compound	space group	case	method	result
boron nitride (BN)	-	Al_B in a sheet, 1-in-16 replacement	DFT (PBE)	unit-cell edge length a 2.532 Å; vertical height h between the lowest and highest atoms 1.044 Å; average distance from the impurity site to the 3 nearest atoms 1.736 Å; per-atom area change ΔA/A_0 1.657 %
ZrTi3Cr2N6	P2/m	-	DFT (PBEsol)	unit-cell edge length a 5.197 Å; unit cell dimension b 3.016 Å; c 7.242 Å; β (conventional cell) 90.16 degrees